Calculated properties

When C on Si's site next to interstitial Cl in diamond cubic Si in Fd-3m (net spin 1 μB at charge 0 and 0 μB at charge -1, in a metastable form at charge 0) is calculated with HSE06 + one-dimensional multiphonon theory (remark: it has rearranged away from the named sites; such values missed their lab check badly, and real capture can be far faster), the direct multiphonon-emission cross section for conduction-band electron capture at 300 K, q = 0 is 9.1e-16 cm², the direct multiphonon-emission cross section for conduction-band electron capture at 150 K, q = 0 is 9.6e-16 cm², the direct multiphonon-emission cross section for conduction-band electron capture at 450 K, q = 0 is 7.6e-16 cm², the C_n (300 K, direct multiphonon capture, defect charge q = 0 before capture) is 1.9e-08 cm³/s and the thermal activation energy of σ_n near 300 K, electron capture at q = 0 is -0.01 eV.

When a W–Ga defect pair (W(In)–Ga(Zn)) in ZnGaInO4 in P2/m (ordered-cation cell, In site, coordination number 6 (O), d_avg = 2.19 Å, M = 1 μB (q = +3), M = 2 μB (q = +2)) is calculated with HSE06 + one-dimensional multiphonon theory (remark: the pair isn't bound at some charges; from an extrapolated curve; near or past the s-wave limit, so it only shows fast capture; such values missed their lab check badly, and real capture can be far faster), the direct multiphonon-emission cross section for conduction-band electron capture at 300 K, q = +3 is 2.2e-13 cm², the direct multiphonon-emission cross section for conduction-band electron capture at 150 K, q = +3 is 4.4e-13 cm², the direct multiphonon-emission cross section for conduction-band electron capture at 450 K, q = +3 is 1.5e-13 cm², the C_n (300 K, direct multiphonon capture, defect charge q = +3 before capture) is 5.2e-06 cm³/s and the thermal activation energy of σ_n near 300 K, electron capture at q = +3 is -0.03 eV.